First-principles data

tin platinum germanide (SnPtGe) [F4̄3m, #216] was studied in optB88-vdW, where its mean atomic volume equals 22 Å3/atom. RhPS [P2₁3, #198] was studied in PET-OMAD-S+D3(BJ) (machine-learned potential), where its mean atomic volume equals 14 Å3/atom. Within optB88-vdW, TaWS₃Te [Cm, #8] is found to have a mean atomic volume of 21 Å3/atom. Within SevenNet-l3i5 (machine-learned potential), intermetallic W₃Ga [Pm3̄n, #223] is found to have a mean atomic volume of 16 Å3/atom. Within EAM (force field), intermetallic Ni₈CuAu₂ [C2/m, #12] is found to have a mean atomic volume of 12 Å3/atom. Within PET-OMAD-S (machine-learned potential), tantalum niobium carbide (Ta₂Nb₂C₃) [R3̄m, #166] is found to have a mean atomic volume of 12 Å3/atom. intermetallic TiIr₄Al₅ [P4/mmm, #123] was studied in MACE-MPA-0 (machine-learned potential), where its mean atomic volume equals 14 Å3/atom. Within SevenNet-l3i5 (machine-learned potential), intermetallic Ta₄WCr [P4/mmm, #123] is found to have a mean atomic volume of 17 Å3/atom. Cr4AuGaC2 [P-6m2] was studied in r2SCAN, where its mean atomic volume equals 11 Å3/atom. Within PBEsol, Sc₄AsTe₄ [I4/m, #87] is found to have a mean atomic volume of 26 Å3/atom. Within HSE06, Cs2MgCrH6 [P-3m1] is found to have a mean atomic volume of 18 Å3/atom. Within r2SCAN, Sr2Pd2Au2As2BiSb [Imma] is found to have a mean atomic volume of 24 Å3/atom. Within PBEsol, silver gold aluminum oxide (Ag₃AuAl₄O₈) [Imm2, #44] is found to have a mean atomic volume of 11 Å3/atom. Mn4Pt2CuAg [C222] was studied in r²SCAN+rVV10 (remark: not the ground state), where its mean atomic volume equals 15 Å3/atom. intermetallic Ni₆CoPt [P6̄m2, #187] was studied in EAM (force field), where its mean atomic volume equals 11 Å3/atom. intermetallic Ca₂PdAu [Cmmm, #65] was studied in PBEsol, where its mean atomic volume equals 22 Å3/atom.